formula & symmetry & system & method & result & expt. \\
\hline
beta-ruthenium tetraphosphide & P-1, triclinic & - & r2SCAN+rVV10 & D_calc 4.82 g/cm3; E_hull (compound itself excluded from the hull) -47 meV per atom; cohesive energy 4.71 eV per atom & density 4.84 g/cm³ (h (triclinic), 298 K, X-ray density) \\
tetragonal Mn2Ga3 & I4/mmm, tetragonal & - & r2SCAN meta-GGA & D_calc 7.29 g/cm3; cohesive energy 3.11 eV per atom; total density of states (TDOS) at EF 0.293 per eV per atom & - \\
theta-alumina & - & - & r2SCAN meta-GGA & D_calc 3.62 g/cm3; E_hull (compound itself excluded from the hull) 22 meV per atom; cohesive energy 6.43 eV per atom & density 3.56 g/cm³ (θ, 293 K); Al2O3 (phase not stated): cohesive energy 6.389 eV per atom (atomization enthalpy at 298 K, thermochemical cycle) \\
monoclinic Ca2NiTcO6 & P2_1/c, monoclinic & - & r2SCAN+U & D_calc 4.89 g/cm3; E_hull (compound itself excluded from the hull) 0 meV per atom; total density of states (TDOS) at EF 0.17 per eV per atom & - \\
triclinic Ni2Mn5O12 & P-1, triclinic & - & DFT (PBE) & D_calc 5.07 g/cm3 & - \\
hexagonal Sc4ZnGa & P-6m2, hexagonal & no spin & r2SCAN meta-GGA & D_calc 4.28 g/cm3; cohesive energy 3.80 eV per atom; total density of states (TDOS) at EF 0.86 per eV per atom & - \\
InNbO3 & C2/m & - & DFT (PBE) & D_calc 4.23 g/cm3; E_hull (compound itself excluded from the hull) 25 meV per atom; cohesive energy 5.84 eV per atom & - \\
monoclinic Sc6FeSb & P2_1/m, monoclinic & - & DFT (PBE) & D_calc 4.08 g/cm3; E_hull (compound itself excluded from the hull) 23 meV per atom; cohesive energy 4.37 eV per atom; total density of states (TDOS) at EF 0.89 per eV per atom & - \\